Task: estimate the r²SCAN+U with independent particles and r²SCAN+U's gap result for CuFeO2 (space group I-4m2).
Answer: ε∞ (IPA) 5.82, α at λ = 589 nm 3.92 per μm and photovoltaic efficiency limit for an absorber thickness of 30 nm 10.3 %

Q: What does r²SCAN+U with independent particles and r²SCAN+U's gap give for barium cuprate (BaCuO₂) (space group Cmcm)?
A: The ε∞ (IPA) is 5.57 and the α at λ = 589 nm is 43.85 per μm.

Q: What does r²SCAN+U with independent particles and r²SCAN+U's gap give for FeMoO3 (space group R-3)?
A: The ε∞ (IPA) is 6.92, the α at λ = 589 nm is 15.45 per μm and the photovoltaic efficiency limit for an absorber thickness of 30 nm is 16.5 %.

Q: What does r²SCAN with independent particles and G0W0's gap give for AlSbO4 (space group P-421m)?
A: The ε∞ (IPA) is 3.34, the photovoltaic efficiency limit for an absorber thickness of 500 nm is 1.0 % and the α at λ = 589 nm is 0.00 per μm.

Task: estimate the r²SCAN with independent particles and G0W0's gap result for TaSiO₄ (space group C2/m).
Answer: ε∞ (IPA) 5.39, photovoltaic efficiency limit for an absorber thickness of 500 nm 11.7 % and α at λ = 589 nm 2.75 per μm

Q: What does r²SCAN+U with independent particles and r²SCAN+U's gap give for Ba2CuWO6 (space group I4/mmm)?
A: The ε∞ (IPA) is 5.37 and the α at λ = 589 nm is 0.00 per μm.